Computed values

gaseous Cu(nacnac)(NCMe)⁺, doublet, rearranged, cation of: (acetonitrile)(N,N'-dimethyl-2,4-pentanediiminato)copper
functional: ωB97X-D3(BJ)
closest Cu-N distance: 1.906 Å